First-principles data

La4 Os1 Si1 (No. 11) was studied in r2SCAN, where its density equals 7.42 g/cm3, its E_compound − E_competing phases equals 44 meV/atom, its cohesive energy (E_coh) equals 5.14 eV per atom and its total DOS at the Fermi energy equals 0.62 per eV per atom.

Fe4Ni3 (I4/mmm) was studied in r2SCAN, where its density equals 8.41 g/cm3, its E_compound − E_competing phases equals 11 meV/atom, its cohesive energy (E_coh) equals 4.74 eV per atom and its total DOS at the Fermi energy equals 0.63 per eV per atom.

Within r2SCAN, Cu5ZnP (P4/mmm) is found to have a density of 7.81 g/cm3, an E_compound − E_competing phases of 41 meV/atom, a cohesive energy (E_coh) of 3.53 eV per atom and a total DOS at the Fermi energy of 0.33 per eV per atom.

Within PBEsol, C1 Sb2 Sc4 (No. 139) is found to have a density of 5.10 g/cm3, an E_compound − E_competing phases of -18 meV/atom and a total DOS at the Fermi energy of 0.99 per eV per atom.

Within r2SCAN, Er2V2O7 (Fd-3m) is found to have a density of 7.44 g/cm3, an E_compound − E_competing phases of 46 meV/atom and a total DOS at the Fermi energy of 0.06 per eV per atom.

Within r2SCAN, Ba6 Ga2 O1 (No. 14) is found to have a density of 4.67 g/cm3, an E_compound − E_competing phases of 21 meV/atom, a cohesive energy (E_coh) of 3.13 eV per atom and a total DOS at the Fermi energy of 0.76 per eV per atom.

Within r²SCAN+rVV10, Ag2 Ga2 S3 Se1 (No. 5) is found to have a density of 5.01 g/cm3, an E_compound − E_competing phases of 3 meV/atom and a cohesive energy (E_coh) of 3.63 eV per atom.

Ga2 Se4 Sr1 (No. 66) was studied in r²SCAN+rVV10, where its density equals 4.85 g/cm3, its E_compound − E_competing phases equals 5 meV/atom and its cohesive energy (E_coh) equals 3.92 eV per atom.

In1 S4 Sc2 (No. 5) was studied in r2SCAN, where its density equals 3.47 g/cm3 and its cohesive energy (E_coh) equals 4.89 eV per atom.

orthorhombic Nd2TiO5 was studied in r²SCANh, where its density equals 5.86 g/cm3 and its E_compound − E_competing phases equals -25 meV/atom.

Within r²SCAN+rVV10, Sr5Ti2N6 (C2/c) is found to have a density of 4.32 g/cm3, an E_compound − E_competing phases of 42 meV/atom and a cohesive energy (E_coh) of 5.04 eV per atom.

Ga2 Mg1 S4 (No. 82) was studied in r²SCAN+rVV10, where its density equals 3.17 g/cm3, its E_compound − E_competing phases equals 13 meV/atom and its cohesive energy (E_coh) equals 3.96 eV per atom.

Cu3As (Pm-3m) was studied in r2SCAN, where its density equals 8.66 g/cm3, its E_compound − E_competing phases equals 46 meV/atom, its cohesive energy (E_coh) equals 3.60 eV per atom and its total DOS at the Fermi energy equals 0.28 per eV per atom. Measurements on Cu3As (hexagonal) find a density of 8 g/cm³.

P3 Rb1 Zn4 (No. 123) was studied in r²SCAN+rVV10, where its density equals 4.52 g/cm3, its E_compound − E_competing phases equals -14 meV/atom and its cohesive energy (E_coh) equals 2.67 eV per atom.

S4 Sc3 (No. 12) was studied in r²SCAN+rVV10, where its density equals 3.18 g/cm3, its E_compound − E_competing phases equals 47 meV/atom, its cohesive energy (E_coh) equals 5.76 eV per atom and its total DOS at the Fermi energy equals 0.20 per eV per atom.

Dy1 Hg6 (No. 123) was studied in r2SCAN, where its density equals 13.07 g/cm3, its E_compound − E_competing phases equals 25 meV/atom and its total DOS at the Fermi energy equals 0.39 per eV per atom.

Within r2SCAN, D019 Ti3In (P63/mmc) is found to have a density of 5.97 g/cm3, an E_compound − E_competing phases of 20 meV/atom, a cohesive energy (E_coh) of 4.29 eV per atom and a total DOS at the Fermi energy of 0.68 per eV per atom.

Ni1 Ti2 V2 (No. 139) was studied in r2SCAN, where its density equals 6.12 g/cm3, its E_compound − E_competing phases equals -3 meV/atom, its cohesive energy (E_coh) equals 4.85 eV per atom and its total DOS at the Fermi energy equals 1.04 per eV per atom.

Ag2 B1 In1 Se4 (No. 82) was studied in r²SCAN+rVV10, where its density equals 5.90 g/cm3, its E_compound − E_competing phases equals 29 meV/atom and its cohesive energy (E_coh) equals 3.57 eV per atom.

Within r²SCAN+U, CuNiGeO4 (Imma) is found to have a density of 6.00 g/cm3 and an E_compound − E_competing phases of 52 meV/atom.

Within r2SCAN, YO(OH) (P21/m) is found to have a density of 4.58 g/cm3, an E_compound − E_competing phases of -24 meV/atom and a cohesive energy (E_coh) of 5.89 eV per atom.

Within optB86b-vdW, Pb6 S5 (No. 12) is found to have a density of 7.71 g/cm3, an E_compound − E_competing phases of 94 meV/atom and a total DOS at the Fermi energy of 0.07 per eV per atom.

Within r2SCAN, Cu1 Pd1 Rb1 Se5 (No. 11) is found to have a density of 5.21 g/cm3, an E_compound − E_competing phases of -15 meV/atom and a cohesive energy (E_coh) of 3.18 eV per atom.

Al4 Co5 Mn1 (No. 166) was studied in r2SCAN, where its density equals 6.68 g/cm3, its E_compound − E_competing phases equals 13 meV/atom, its cohesive energy (E_coh) equals 4.57 eV per atom and its total DOS at the Fermi energy equals 0.46 per eV per atom.

Within rev-vdW-DF2, Pb2Pr4I3 (P-3m1) is found to have a density of 6.86 g/cm3, an E_compound − E_competing phases of 27 meV/atom and a total DOS at the Fermi energy of 0.36 per eV per atom.

Within r2SCAN, chalcopyrite CdSiAs2 is found to have a density of 5.04 g/cm3, an E_compound − E_competing phases of -48 meV/atom and a cohesive energy (E_coh) of 3.07 eV per atom. Experiment gives it a density of 5.12 g/cm³ (chalcopyrite, 298 K, X-ray).

B5 O12 Tm3 (No. 53) was studied in r2SCAN, where its density equals 6.91 g/cm3 and its E_compound − E_competing phases equals 5 meV/atom.

Within r²SCAN+rVV10, Cd2 Na7 (No. 164) is found to have a density of 2.41 g/cm3, an E_compound − E_competing phases of 40 meV/atom, a cohesive energy (E_coh) of 1.18 eV per atom and a total DOS at the Fermi energy of 0.45 per eV per atom.

Ga3 Ir1 Y2 (No. 8) was studied in r2SCAN, where its density equals 8.13 g/cm3, its E_compound − E_competing phases equals 36 meV/atom, its cohesive energy (E_coh) equals 4.81 eV per atom and its total DOS at the Fermi energy equals 0.56 per eV per atom.

Within r2SCAN, Mo5 Ta3 (No. 71) is found to have a density of 12.95 g/cm3, an E_compound − E_competing phases of 4 meV/atom, a cohesive energy (E_coh) of 6.69 eV per atom and a total DOS at the Fermi energy of 0.45 per eV per atom.

Within r2SCAN, Mg1 O6 Pb2 U1 (No. 14) is found to have a density of 9.09 g/cm3 and a cohesive energy (E_coh) of 5.40 eV per atom.

Within r²SCAN+D4, rhombohedral GeSe is found to have a density of 5.42 g/cm3 and an E_compound − E_competing phases of 46 meV/atom. Experimentally, GeSe (orthorhombic, Pnma) has a density of 5.6 g/cm³ (298 K).